r2SCAN+rVV10 gives WMoCl6Br2 (space group Imm2, No. 44) a ΔE_mix vs. Immm WCl3Br and Immm MoCl3Br of -4.638 meV per atom.